Calculated properties

With HSE06 ΔSCF on r2SCAN+rVV10 geometries, we obtain for a C atom (in C2H5S; bonded to 3 H and C) of reacted EtSH (split into C2H5S (on In) and H (on O)) on bixbyite (Ia-3) In₂O₃ with a hydroxylated (111) face carrying bridging OH at an areal density of 3.4 nm⁻² (0.56 nm⁻² coverage) (remark: its lab check passed, but had no case like this; other products may be lower) an EB(C 1s) (adsorbate-free surface E_vac = 0, calibrated to one experimental line) of 289.36 eV. With DD-PBE0 on HSE06 geometries, we obtain for the O-F pair (Oᵢ–Fᵢ) in Si (silicon) (charge 0, spin 1/2, about Cs symmetry, nucleus: Si with 4 Si at 2.33 to 2.36 Å, 5.45 Å from the atom with the most spin) (remark: this charge is never the stable one; the isotropic part lacks core polarization) an isotropic hyperfine constant a(²⁹Si) of -21.3 MHz and a ²⁹Si dipolar hyperfine coupling T (A∥ = a_iso + 2T) of -0.73 MHz. Calculations on one CO molecule in C₉₆H₅₄ model of a-C:H at 36 at% H (one cell's bottleneck, TS, ring atoms: 21 C, center to nearest atom of undisturbed glass: 1.32 Å, shortest contact: O–H 2.03 Å) with r2SCAN+rVV10 (remark: the glass is a bond-switching model; for the intact gas, which may also react with the glass) yield a harmonic wavenumber ν̃ of the highest-frequency guest mode in a rigid glass matrix of 2090 cm⁻¹, a 2nd highest harmonic normal-mode frequency of the gas species with the glass network fixed of 320 cm⁻¹, a 3rd highest guest harmonic frequency in the frozen-host approximation of 260 cm⁻¹, a 4th highest harmonic vibrational wavenumber of the guest in the rigid glass of 170 cm⁻¹ and a 5th highest harmonic vibrational wavenumber of the guest in the rigid glass of 160 cm⁻¹. With RPBE//r2SCAN+rVV10, we obtain for the reaction 1/2 F2(g) → F(surface) on F/diamond(100), coverage 4.0 F nm⁻², adsorbed on the clean 2×1 reconstruction with symmetric dimers (A = 1.01 nm² per surface cell) (remark: r2SCAN+rVV10 missed its lab check on metals; r2SCAN+rVV10's magnetism here may be an artefact) a cumulative average reaction energy up to this coverage, starting from zero of -3.49 eV and a ΔEr averaged over the coverage interval starting at 2.0 nm⁻² and ending at this coverage of -3.49 eV. Calculations on Zn in an interstitial position (Znᵢ) in AlN (aluminum nitride) (neutral, defect concentration 1 × 10²⁰ cm⁻³) with r2SCAN + T-matrix and Boltzmann transport (remark: this method missed its lab check) yield an average inverse relaxation time for phonon-defect scattering at 2 THz of 2.4 ns⁻¹, an average inverse relaxation time for phonon-defect scattering at 3 THz of 30 ns⁻¹, an average inverse relaxation time for phonon-defect scattering at 4 THz of 180 ns⁻¹, an average inverse relaxation time for phonon-defect scattering at 6 THz of 160 ns⁻¹, an average inverse relaxation time for phonon-defect scattering at 8 THz of 150 ns⁻¹ and an average inverse relaxation time for phonon-defect scattering at 12 THz of 180 ns⁻¹. Calculations on the reaction Si-O + NH3 → Si-NH2 + H-O of one molecule with one Si-O bond in amorphous SiOC (9 at.% C, no H, modeled as Si₄₂C₁₀O₆₄) (site selected as typical, Si–O distance 1.66 Å, first shell of 3 O and 1 C for the attacked Si and 2 Si for the leaving O, Si–O–Si = 129°) with r2SCAN+rVV10 (remark: this method missed its lab check on reaction energies; the glass is a bond-switching model) yield a reaction energy relative to the gas-phase molecule and the pristine glass (negative = exothermic) of 0.96 eV. Calculations on an O vacancy near the interface of orthorhombic Hf0.5Zr0.5O2(100) on amorphous Al2O3 (0.0 Å into the amorphous Al2O3 from interface 1, total charge 0, reaction: among the atoms of the O vacancy + H2, a step that breaks Al-H and Al-H and forms Zr-H and Hf-H) with r2SCAN+rVV10 + transition-state theory with a kT/h prefactor (remark: one path at one site in one model; a more direct path may be much lower; a higher saddle may be missing; more than one step, with one saddle converged; the products have a lower arrangement; not checked against measurements) yield a log10 of the ZPE-corrected reverse rate constant in s⁻¹ at 125 °C of 1.8 and a log10 of the ZPE-corrected reverse rate constant in s⁻¹ at 400 °C of 6.5. Calculations on the H + Mg system (two neutral atoms in free space) (state: lowest found, energy reference: free atoms) with scalar-relativistic CCSD(T) (remark: not checked against measurements) yield an interaction energy at a separation of 0.25 Å of 199.5 eV, an interaction energy at a separation of 0.3 Å of 134.8 eV, an interaction energy at a separation of 0.35 Å of 95.90 eV, an interaction energy at a separation of 0.4 Å of 71.31 eV, an interaction energy at a separation of 0.45 Å of 55.07 eV and an interaction energy at a separation of 0.5 Å of 43.80 eV. With LDA, we obtain for an anatase TiO₂ supercell of 8 formula units with 4 Ti replaced by Al and 2 O vacancies (minimum-energy configuration among those examined, at zero applied stress) (remark: the same calculation in r2SCAN+rVV10 missed its lab check; the rutile cell is probably only metastable; the anatase cell is probably only metastable; the anatase cell is partly reconstructed; these methods wrongly put other TiO2 phases below rutile) a total energy with respect to the rutile phase of -207.3 meV per formula unit. With ωB97M-V//ωB97X-D3(BJ), we obtain for the gas-phase dissociative ionization e⁻ + WF6(PMe3) → WF6⁺ + PMe3 + 2 e⁻ (remark: not checked against measurements) a 0 K thermochemical limit for the reaction of 14.42 eV. With HSE06 on r2SCAN geometries, we obtain for an In atom (bonded to 5 O and 1 H; to 5 O without the defect; 2.17 Å from the defect) at interstitial H (charge -1; as H on metal; nearest metals In at 1.8 Å, In at 2.2 Å, Ga at 2.9 Å, In at 3.0 Å and Zn at 3.7 Å) in a-InGaZnO (In:Ga:Zn = 3:1:1) (remark: such values missed their lab check, which had only other elements; a learned potential made the glass; usually not the lowest form at this charge; includes a lasting rearrangement of the glass; the sign means little, as η is near 1) a ¹¹⁵In NQCC (C_Q) of -310 MHz. Calculations on Ru in an interstitial position (Ruᵢ) in GaN (gallium nitride) with r2SCAN with HSE06 band edges (remark: a lower state may be missing; less sure for a partly filled d or f shell; a charge may not be stable; the host's gap may be too narrow) yield a (0/−1) level relative to the valence band maximum of 3.21 eV and a (0/−1) level's depth below the conduction band minimum of 0.01 eV. Calculations on the addition reaction WOCl₄ + HCl → W(OH)Cl₅ in the gas phase with transition-state theory with Eckart tunneling on r2SCAN-D4//ωB97X-D3(BJ) (remark: not checked against measurements; may be far slower at low pressure) yield a log10 k at 100 °C (high-pressure limit, k in cm³ molecule⁻¹ s⁻¹) of -22.5, a log10 k at 200 °C (high-pressure limit, k in cm³ molecule⁻¹ s⁻¹) of -20.7, a log10 k at 300 °C (high-pressure limit, k in cm³ molecule⁻¹ s⁻¹) of -19.4 and a log10 k at 400 °C (high-pressure limit, k in cm³ molecule⁻¹ s⁻¹) of -18.4. Calculations on Fe2P-type palladium silicide with r2SCAN + spin-orbit coupling + Boltzmann transport (remark: the same calculation in r2SCAN missed its lab check; the phonons aren't converged) yield an electron-phonon resistivity at 295 K along [100] of 25.3 μΩ·cm, a phonon-limited electrical resistivity along c at 295 K of 18.6 μΩ·cm and a direction-averaged phonon-limited resistivity at 295 K of 22.6 μΩ·cm. Calculations on the second intermediate in the aqueous cleavage of the Si-N bond of Si(NH2)F2-NHSiH3 (a cluster model of silicon nitride) by F⁻ (3 further explicit waters, etchant at 1 mol/L, associative path; at this point: adduct) with ωB97M-V/SMD//B3LYP-D4 yield a Wiberg bond order between the central Si and the leaving N of 0.74, an IAO partial charge of the central Si of 1.87 e, an IAO charge q(N) of the leaving atom of -1.19 e and a Wiberg index of the Si–O bond just formed of 0.69. With RPBE ΔSCF on r2SCAN+rVV10 geometries, we obtain for a surface Ru atom (bonded to 6 Al and 4 Ru, and to 2 Cl of the adsorbate; 0.2 Å above the adsorbate-free surface's top heavy atom) beside reacted SnCl4 (split into Cl2Sn (on Ru) and 2 × Cl (on Al and Ru)) on clean RuAl(110) (1.00 nm⁻² coverage) (remark: its lab check passed, but had no case like this; other products may be lower) a binding energy offset of the ruthenium 3d5/2 photoemission peak from the substrate's own peak of 0.19 eV. Calculations on wurtzite AlN doped with 41.7% Sc on the cation sites (σ = 0, single SQS configuration, Al₂₈Sc₂₀N₄₈) with r2SCAN+rVV10 yield a unit-cell volume per cation site of 23.58 Å3, a unit-cell c/a ratio of 1.504 and an average internal structural parameter u of 0.4005. With r2SCAN+rVV10//rev-vdW-DF2, we obtain for cyclo[C(CHCH₂)CHCH(O)CHCHCH]* → cyclo[C(CCH₂)CHCH(O)CHCHCH]* + H* on Mo(111) (remark: not checked against measurements) a reaction energy E_rxn, non-interacting separate adsorbates of 0.10 eV. Calculations on aqueous [B(OH)2F-F]⁻ (before the bond indicated by the dash is attacked) with ωB97M-V/SMD//B3LYP-D4 yield a Wiberg bond order between the central B and the leaving F of 0.67, an IAO partial charge of the central B of 1.02 e, an IAO charge q(F) of the leaving atom of -0.56 e, an E_HOMO of -10.565 eV and a lowest virtual orbital energy εL (possibly a diffuse state) of 0.765 eV. Calculations on S on the N site (S_N) in β-silicon nitride in P6₃/m, hexagonal (2c Wyckoff site, 3 Si neighbors, mean distance 1.73 Å) with DD-RSH-CAM (remark: this method missed its lab check) yield a (+1/−1) level relative to the valence band maximum of 4.66 eV and a (+1/−1) level's depth below the conduction band minimum of 2.22 eV. With B2GP-PLYP-D3(BJ)//ωB97X-D3(BJ), we obtain for gaseous Rh(MeCp)2 (name: bis(methylcyclopentadienyl)rhodium) (remark: not checked against measurements; a ground state's spin is unsure) an adiabatic electron affinity EA_ad of -0.09 eV and an anion vertical electron detachment energy (VEDE) of 0.72 eV. With PBE0-D3(BJ), we obtain for gaseous [Sb(OEt)3]2 a minimum Sb-O distance from the central atom to a ligand of 1.947 Å, a longest Sb-O bond length, centre to ligand of 2.490 Å, an IAO charge on the central Sb of 1.44 e, a QTAIM charge on the central Sb of 1.95 e and a separation of the two central atoms of 3.737 Å. With harmonic transition-state theory on r2SCAN+rVV10//rev-vdW-DF2, we obtain for the dissociation of adsorbed Zn(C₂H₅)₂F into adsorbed Zn(C₂H₅)₂ and F on Ir(111) (remark: the same calculation in rev-vdW-DF2 missed its lab check on barriers; only an estimate, as no saddle converged; a reactant or product has no intact minimum) a base-10 logarithm of the per-site reverse rate constant in s⁻¹ at 300 °C and unit coverages of 5.7. Calculations on the reaction Hf(NMe2)4 → C8H23HfN4* + H* (by C-H scission; Hf(NMe2)4 = tetrakis(dimethylamido)hafnium) at a full inhibitor layer of butyl(dimethylamino)dimethylsilane (bound by SiMe2(nBu)(NMe2) → SiC8H20N* + ½ H2; 2.0 per nm²), less one molecule per cell, on bare W(110) (1.48 nm² cell) with r2SCAN+rVV10 yield a reacting C–H bond distance at the saddle point of 1.56 Å, a reacting H–W bond distance at the saddle point of 1.86 Å and a reacting C–W bond distance at the saddle point of 2.33 Å.